WC gives Fe4CuNi2 in R-3m a net magnetization of 1.71 μ_B/atom.
LAK gives TiTaO4 in P-4m2 (at 4 GPa) a net magnetization of 0.17 μ_B/atom.
r2SCAN+rVV10 gives FeCo2PtNi4 in P-4m2 a net magnetization of 1.24 μ_B/atom.
r2SCAN+rVV10 predicts that CoPd2NiAl4 in I4mm has a net magnetization of 0.19 μ_B/atom.
PBE predicts that CoNi21InSi6 in F-43m has a net magnetization of 0.10 μ_B/atom.
PBE predicts that manganese selenide in P6_3/mmc (keeping the MnTe lattice) has a net magnetization of 2.30 μ_B/atom.
r²SCAN gives La2RuAlO6 in I4/m (+2.4% uniaxial strain parallel to [001]) a net magnetization of 0.10 μ_B/atom.
r²SCAN predicts that Co2PtPdNi4 in Pmmm has a net magnetization of 0.97 μ_B/atom.
r²SCAN predicts that PdMnO3 in Pmma has a net magnetization of 0.00 μ_B/atom.
revTPSS gives FeCo3 in Cmmm (biaxially strained by +1.2% in the (001) plane) a net magnetization of 1.89 μ_B/atom.
PBEsol gives MnFeNi2 in Pmmm a net magnetization of 1.83 μ_B/atom.
PBEsol predicts that a nanosheet of iron oxychloride (remark: not the ground state) has a net magnetization of 1.29 μ_B/atom.
PBE gives Ca2Mn2N in P4/mmm (biaxially strained by +0.5% in the (001) plane) a net magnetization of 0.00 μ_B/atom.
r²SCAN predicts that LiCoHfO4 in Imma has a net magnetization of 0.00 μ_B/atom.
PBE+U gives CoRhO3 in Cmcm a net magnetization of 0.00 μ_B/atom.
PBE+U gives NaSbVO4 in P4_322 a net magnetization of 0.00 μ_B/atom.